Calculated properties

gas-phase reaction Co(Me-amd)2 → Co(Me-amd)(CH3) + CH3NCNCH3, Me-amd: N,N'-dimethylacetamidinate | transition-state theory on ωB97M(2)//PBE0-D3(BJ) with Lindemann falloff (remark: the same calculation in ωB97M-V missed its lab check on main-group rates; the saddle lies below the separated products; a ground state's spin is unsure; a bond opens before this saddle, over an unknown barrier) | log k upper limit (base 10, k in s⁻¹) at 300 °C and 100 Pa N2: -7.3
the gas-phase reaction CH2CNCCH → CHCNC + CH2 | a collision-limit estimate on CCSD(T)//PBE0-D3(BJ) with Lindemann falloff (remark: not checked against measurements; the products need a change of spin) | log k upper limit (base 10, k in s⁻¹) at 300 °C and 100 Pa N2: -17.5
the gas-phase reaction Cu(P(CH3)3)Cp → Cu(P(CH3)3) + Cp | a collision-limit estimate on r2SCAN-D4//PBE0-D3(BJ) with Lindemann falloff (remark: not checked against measurements) | log k upper limit (base 10, k in s⁻¹) at 300 °C and 100 Pa N2: -13.0